DFT results

At the PBE+D3(BJ) level, an atomically thin sheet of MoSeS (space group P-3m1) (2 ML) shows a mean nearest-neighbor separation of 2.446 Å, a thickness excluding van der Waals radii of 9.540 Å and an average interlayer distance d of 6.354 Å.

At the GGA-PBE level, the (010) surface of Ga2AlAs3 (space group Imm2) (12.2 Å film) shows a mean nearest-neighbor separation of 2.470 Å, a film thickness (nucleus to nucleus) of 10.62 Å and a minimum atomic pair distance r<sub>min</sub> of 2.456 Å.

According to GGA-PBE, a CrIrCoPb(110) slab (space group F-43m) (4.5-Å-thick slab) (remark: doubtful) has a mean nearest-neighbor separation of 2.386 Å, a film thickness (nucleus to nucleus) of 3.700 Å and a minimum atomic pair distance r<sub>min</sub> of 2.171 Å.

At the r2SCAN meta-GGA level, a (010) slab of sinoite (Si<sub>2</sub>N<sub>2</sub>O) (5.5-Å-thick slab) shows a mean nearest-neighbor separation of 1.627 Å, a film thickness (nucleus to nucleus) of 4.202 Å and a minimum atomic pair distance r<sub>min</sub> of 1.602 Å.

According to GGA-PBEsol, a vacancy-ordered double perovskite Rb<sub>2</sub>PdCl<sub>6</sub>(111) slab (22.7-Å-thick slab) has a mean nearest-neighbor separation of 2.568 Å, a film thickness (nucleus to nucleus) of 19.81 Å and a minimum atomic pair distance r<sub>min</sub> of 2.316 Å.

At the GGA-PBEsol level, a fcc Au(111) slab (16.5-Å-thick slab) shows a mean nearest-neighbor separation of 2.880 Å, a film thickness (nucleus to nucleus) of 14.17 Å and a minimum atomic pair distance r<sub>min</sub> of 2.879 Å.

At the DFT-LDA level, a TiAg(100) slab (space group P4/nmm) (8.5-Å-thick slab) shows a mean nearest-neighbor separation of 2.696 Å, a film thickness (nucleus to nucleus) of 7.086 Å and a minimum atomic pair distance r<sub>min</sub> of 2.612 Å.

According to PBE+D3(BJ), an atomically thin sheet of ordered AlSb<sub>0.5</sub>As<sub>0.5</sub> (space group P4mm) (2 ML) has a mean nearest-neighbor separation of 2.608 Å, a thickness excluding van der Waals radii of 9.058 Å and an average interlayer distance d of 5.683 Å.